crystal & space group & theory & atomic volume [Å3/atom] \\
\hline
SiC3O8 & C2, no. 5 & r2SCAN meta-GGA & 10.0 \\